First-principles data

Calculations on a single Mo adatom on W(110) with Pb in a quarter of its top layer with r²SCAN+rVV10 (remark: the added element's arrangement is assumed) yield a closest W separation at the diffusion saddle point (lowest-barrier hop) of 2.25 Å, an adatom height at the transition state of the easiest hop, relative to the clean surface's outermost atom of 1.24 Å, a Bader charge at the saddle point of the lowest-barrier hop of 0.20 e and a magnitude of the Hirshfeld atomic spin population N↑ − N↓ of the adatom at the easiest hop's saddle point of 1.97 μB.